{"formula": "V₂Co₂MgO₈", "sg": "C2/m", "xc": "r²SCAN+U", "RMS atomic displacement (Mg, a axis, 298 K) [angstrom]": 0.079, "rms vibrational amplitude of Mg in the b direction at 298 K [angstrom]": 0.077, "square root of the c-axis mean-square displacement (MSD) of Mg at 298 K [angstrom]": 0.090, "RMS atomic displacement (Co, a axis, 298 K) [angstrom]": 0.087, "rms vibrational amplitude of Co in the b direction at 298 K [angstrom]": 0.069, "square root of the c-axis mean-square displacement (MSD) of Co at 298 K [angstrom]": 0.077}